| Compound | Symmetry | System | Theory | Remark | Result | measured |
|---|---|---|---|---|---|---|
| scheelite-type SrMoO$_4$ | I4$_1$/a | +1.5% equibiaxial strain in (001) | r2SCAN | - | ε(0) 9 | unstrained SrMoO4 (I41/a): static permittivity = 9.49 (ceramic, microwave frequency) |
| Sc$_2$ZrPd$_3$ | P4/mmm | - | MACE-MPA-0 (machine-learned potential) | - | lowest zone-center optical phonon frequency (negative if imaginary) 61.90 cm^-1 | - |
| Ti8CN | Fm-3m | - | PBEsol+DMFT | - | largest persistent d-electron local moment in the paramagnet 0.505 μB; max. instantaneous d moment 1.740 μB; effective mass enhancement 1.336 | - |
| MoWN | Pmmn | - | LAK | doubtful: it includes the strain energy of another functional's geometry | formation energy from the elements -0.2 eV per atom | - |
| SrSn$_2$ | I4$_1$/amd | - | HSEsol | - | computed energy gap 0.0 eV | - |
| chalcopyrite CuAlS$_2$ | - | - | PBEsol | - | lowest zone-center optical phonon frequency (negative if imaginary) 80.85 cm^-1 | - |
| Mo$_2$Ru$_3$Ni | P3m1 | [11$\bar{2}$0]–[1$\bar{1}$00] shear strain: +1.5% | r2SCAN | - | mean NN distance 2.626 Å; smallest first-neighbour distance of ruthenium 2.567 Å; longest Ru–X distance (X = first-shell neighbor) 2.743 Å | - |
| D03 Fe$_3$Ga | - | - | LDA | - | net spin moment 1.4 μB/atom | - |
| In3Al2As5 | Imm2 | - | r2SCAN | - | computed minimum direct band gap 0.939 eV | - |
| Ca$_2$In$_2$S$_5$ | P$\bar{3}$m1 | - | rVV10 | - | formation energy from the elements -1.4 eV per atom | - |
| ordered ZnTe$_{0.5}$S$_{0.5}$ | P1 | - | r²SCAN+rVV10 | doubtful: it includes the strain energy of another functional's geometry | mixing enthalpy with respect to R$\bar{3}$m ZnTe and R$\bar{3}$m ZnS 21.2 meV per atom | - |
| Mg$_2$Sc$_2$N$_2$SO | I4/mmm | - | MACE-MPA-0 (machine-learned potential) | - | formation energy from the elements -1.8 eV per atom | - |
| YAlWO$_6$ | P312 | - | HISS+SOC | - | computed energy gap 5.3 eV | - |
| Zr$_5$Ta | P$\bar{6}$2m | same cell size and shape as Ti$_5$Ta | optB88-vdW | doubtful | DOS within ~0.2 eV of E$_F$ 1.234 states/eV per atom | - |
| Ca3Mg2Al | P4/mmm | - | LDA | - | DOS within ~0.2 eV of E$_F$ 0.709 states/eV per atom | - |
| AgIrS$_2$ | P$\bar{3}$m1 | - | PET-OMAD-S (machine-learned potential) | without LO-TO splitting | top zone-centre optical mode 316 cm^-1 | - |